First-principles data

According to r²SCAN+rVV10, AlIn2Ga3P6 (Cm) has a directionally averaged hole effective mass (harmonic mean) of 0.251 mₑ.
At the GGA-PBEsol level, CuPt-type PtAg shows a ΔHf of -0.05 eV/atom.
According to GGA-PBEsol, orthorhombic Na2SO4 (Cmcm, No. 63) has a CBM effective mass of 0.52 mₑ.
At the GGA-PBE level, cubic PdSeS (P213, No. 198) (remark: doubtful: the cell and its end members may not have kept one structure) shows a ΔE_mix vs. Pa-3 PdSe2 and Pa-3 PdS2 of 16.71 meV atom⁻¹.
According to SevenNet-0 (machine-learned potential), YTaSi2 (Pmc21) has a bulk modulus B of 150 GPa.
According to LDA, Vac_Cd⁰ (next to 4 Se) in tetragonal ordered CdSe0.5S0.5 (P-4m2, No. 115) (24-atom cell) (remark: doubtful) has a net spin magnetization integrated over the cell of 0.289 μ_B and a maximum local spin moment of 0.055 μ_B.
At the GGA-PBEsol level, orthorhombic BaSrZr2O6 (Imm2, No. 44) shows a CBM effective mass of 0.65 mₑ.
According to r²SCAN+SOC, rhombohedral TlGaTeS (R3m, No. 160) has an electronic DOS g(EF) of 0.145 states/eV per atom.
According to PBE+D3(BJ), rhombohedral HgZnSeTe (R3m, No. 160) (remark: doubtful: it includes the strain energy of another functional's geometry) has a ΔHf of -0.25 eV/atom.
At the HSE06@PBE level, the (110) surface of monoclinic Si (C2/m, No. 12) (6.5 Å film, hydrogen-capped) shows an ionization energy of 5.60 eV.
At the r²SCAN level, the (010) surface of Al2GeSiO7 (Cm) (7.8 Å film) shows a surface formation energy of 1.82 J m-2.
At the GGA-PBEsol level, monoclinic ordered Hf0.4Ti0.6N (C2/m, No. 12) shows a lattice parameter a of 10.17 angstrom, a b of 3.074 angstrom, a unit-cell edge length c of 7.496 angstrom and a conventional unit-cell parameter β of 119.3 deg.
According to r²SCAN, the (110) surface of tetragonal LaNiSi (I41md, No. 109) (7.3 Å film) has a work function of 3.37 eV.
According to r²SCAN, Vac_N⁰ in rhombohedral Hf2Zr2C3N (R-3m, No. 166) (32-atom cell, from the pure elements) has a defect formation enthalpy ΔHf of 3.97 eV.
Experimentally, undoped MgBr2 (P-3m1) has a band gap of 8.2 eV. According to HSE, S_Br in CdI2-type MgBr2 (under -0.5% of biaxial strain in the (0001) plane, 1 in 18) has a calculated largest energy gap near the Fermi level of 3.562 eV, a calculated energy of the lowest unoccupied state relative to the highest occupied state of 1.961 eV, a net spin magnetization integrated over the cell of 1 μ_B and a maximum local spin moment of 0.495 μ_B.
According to PET-OMat-S+D3(BJ) (machine-learned potential), Sc_Bi⁰ in rhombohedral Sc3BiO6 (R3, No. 146) (40-atom cell, from the pure elements) has a defect formation enthalpy ΔHf of -5.58 eV.
According to GGA-PBEsol, a film, in (10-10) orientation, of VP (about 8 Å thick, with Se for the outermost P) has a DOS near EF (about ±0.2 eV) of 1.015 states/eV per atom, a spin polarization P close to the Fermi level of -1.93 % and a maximum local spin moment of 0.212 μ_B.
According to PET-OMat-S (machine-learned potential), the (100) surface of orthorhombic GeSe2 (Fdd2, No. 43) (9.8 Å film) has a surface formation energy of 0.25 J m-2.
At the SCAN level, the (001) surface of monoclinic HgSb4 (P21/c, No. 14) (19.1 Å film) (remark: doubtful: it includes the strain energy of another functional's geometry) shows a surface formation energy of 0.44 J m-2.
According to r²SCAN, PtAu (P4/mmm) (remark: doubtful) has a DOS near EF (about ±0.4 eV) of 0.740 states/eV per atom.
According to GGA-PBEsol, Au_Se⁰ in orthorhombic RbAuSe (Cmcm, No. 63) (under +1.6% of biaxial strain in the (100) plane, 24-atom cell) (remark: doubtful) has a net spin magnetization integrated over the cell of 0.999 μ_B.
At the r²SCAN level, the (010) surface of orthorhombic In3Ga2P3As2 (Imm2, No. 44) (6.1 Å film) shows a conduction band minimum below the vacuum level of 4.82 eV.
According to LDA, a 2D slab of monoclinic ZnPS3 (C2/m, No. 12) (2 layers) has a directionally averaged hole effective mass (harmonic mean) of 0.458 mₑ.
According to LAK, the (11-20) surface of h-ScN (P63/mmc) (5.5 Å film) (remark: doubtful: it includes the strain energy of another functional's geometry) has a surface formation energy of 1.57 J m-2.